{"compound": "amorphous InGaZnO4 of low density (5.24 g/cm³)", "system": "O atom (bonded to 2 In and 2 Zn at 1.96 to 2.21 Å), defect-free, quenched sample 2", "method": "LAK on r2SCAN geometries", "remark": "such values missed their lab check; a learned potential made the glass", "quadrupole coupling C_Q of ¹⁷O [MHz]": -1.63}